DFT results

| crystal | space group | system | functional | remark | result |
|---|---|---|---|---|---|
| 4H-SiC | No. 186 | scandium–titanium defect pair (Sc(Si)–Ti(Si)), 4H polytype, charge 0, spin 1/2, on the quasi-cubic site of Si and the quasi-cubic site of Si, about C1 symmetry, nucleus: Ti with 4 C at 1.93 to 2.02 Å, part of the defect, 5.13 Å from the atom with the most spin | r2SCAN on HSE06 geometries | not checked against measurements | ⁴⁷Ti QCC -17.1 MHz |
| bare Cu(111) surface | - | Ge atom (in GeH3; bonded to 3 H, and to 3 Cu of the surface) of the adsorbed product of the step GeH4 → GeH3* + H*, coverage 1.14 × 10¹⁴ cm⁻² | PBEsol ΔSCF on r2SCAN+rVV10 geometries | not checked against measurements; a 3p hole stands in for the 3d one; the product may have lower forms | XPS chemical shift of Ge 3d5/2 vs. Ge bonded to 4 H in GeH4(g) (adsorbate-free surface work function added) -2.57 eV |
| amorphous SiO2 (OH/Si = 1/6, modeled as Si36O75H6) | - | reaction Si-OH + HBr → Si-Br + H2O of one molecule with one Si-OH bond, at a representative 1.61 Å Si–O bond, with the attacked Si coordinated by 4 O, and the leaving O by 1 H and 1 Si at 125° to that bond | transition-state theory on r2SCAN+rVV10 | not checked against measurements; the glass is a bond-switching model; may be several orders of magnitude too high; rough, as the saddle's unstable mode wasn't resolved; a higher saddle may lie on the way; no tunnelling or back reaction | log10(k/s⁻¹) at 25 °C, with the molecule already next to the bond -13.5; log10 of the reaction rate per bond in s⁻¹ at 25 °C, in equilibrium with the gas at 1 bar -15.3 |
| dicobalt hexacarbonyl tert-butylacetylene adsorbed on bare GaN(10-10) | - | coverage 0.55 per nm², reacted: 1 of its Co on 1 Ga, 2 of its C on 1 N, 3 of its O on 1 Ga, rearranged, and in the adsorbate 1 C-C and 1 Co-C bonds formed | r2SCAN+rVV10 | not checked against measurements; other products may be lower | energy of reactive adsorption from the gas phase, negative for exothermic adsorption -4.72 eV |
| third transition state in the aqueous cleavage of the Si-N bond of Si(CH3)(NH2)2-NHSiH3 (a cluster model of SiCN) by HF with H3PO4 | - | 3 further explicit waters, etchant at 1 mol/L, its parts already together, associative path; at this point: Si-O forms and H transfer | ωB97M-V/SMD//B3LYP-D4 | - | Wiberg bond order (WBO) of the silicon–nitrogen bond to the leaving group 0.54; net atomic charge of the silicon centre from intrinsic atomic orbitals 1.73 e; IAO-derived partial atomic charge on the N being displaced -0.95 e; Si-O Wiberg bond order (forming bond) 0.04 |
| short-circuited TiN(111)/Hf0.5Zr0.5O2(001)/TiN(111) capacitor with a polar Pca2_1 film and Ti-terminated electrodes | - | 8 cation planes thick, ordered alloy, rock-salt TiN strained to fit the film, abrupt single-domain model, polarization counted from cubic fluorite, with Zr in place of all the outermost cations at its top interface, at the bottom electrode | r2SCAN+rVV10 | this method missed its lab check; electrons in the film probably pin an interface's barrier; includes any change in the interface's bonding | n-type Schottky barrier for P away from the electrode relative to P toward it 0.46 eV |
| α-quartz SiO2 | P3221 | C on Si's site next to a vacancy of O, net spin 1 μB at charge -1 and 0 μB at charge -2 | DD-r2SCAN | it has rearranged away from the named sites | (−1/−2) thermodynamic transition level above the valence band edge 9.48 eV; (−1/−2) thermodynamic transition level below the conduction band edge 1.10 eV |
| tetragonal PbTiO3 | No. 99 | barium-for-titanium substitution | DFT (r2SCAN) | - | nearest-neighbour Ba–O distance, charge state 0 2.47 Å; off-centre displacement of the Ba atom at charge 0 0.78 Å; nearest-neighbour Ba–O distance, charge state -2 2.37 Å; off-centre displacement of the Ba atom at charge -2 0.31 Å |
| a-InGaZnO (In:Ga:Zn = 3:1:2) | - | Ga atom (bonded to 4 O; 2.92 Å from the defect) at an O vacancy holding two H (charge 0; as two H on metals; the missing O was bonded to 2 In, 1 Ga and 1 Zn; nearest metals In at 2.0 Å, In at 2.2 Å, Ga at 2.3 Å, Zn at 2.8 Å and Ga at 3.3 Å) | DFT (r2SCAN) | not checked against measurements; a learned potential made the glass; includes a lasting rearrangement of the glass; with the core hole its sign may differ | ΔE_B(Ga 1s, initial state) with respect to the pristine-film Ga average 0.08 eV; change in the atom's initial-state Ga 1s binding energy on introducing the defect -0.04 eV |
| InN | - | boron-for-indium substitution, charge state +1, 1 unpaired electron, off-centre B, no phonon scattering by free carriers, 1×10^20 cm^-3 defects, averaged over crystal directions | PBEsol (partly with r2SCAN force constants) + T-matrix and Boltzmann transport | the same calculation in r2SCAN missed its lab check on dopants that give free carriers; leaves out scattering by the defect's spin or reorientation; from a small supercell, whose images affect the defect strongly; the host's gap nearly or wholly closes in this functional; sensitive to a small gap between the defect's levels | phonon thermal conductivity at 300 K with the defect's mass mismatch but unchanged force constants 66.0 W m⁻¹ K⁻¹ |
| Al3Ir | P63/mmc | free-standing 0.6 nm diameter [2-1-10] nanowire, 8 atoms per repeat, as Al6Ir2 | PBEsol on rescaled r2SCAN geometries | not checked against measurements | energy ΔE above the bulk crystalline phase (T = 0 K) 1.295 eV/atom; excess energy per unit nominal surface area at 0 K 2.05 J m-2 |
| gas-phase ligand exchange Zr(N(CH3)2)4 + SiH2Cl2 → Zr(N(CH3)2)3Cl + SiH2ClN(CH3)2 | - | - | r2SCAN-D4//ωB97X-D3(BJ) | not checked against measurements | 298 K reaction enthalpy -99.7 kJ/mol |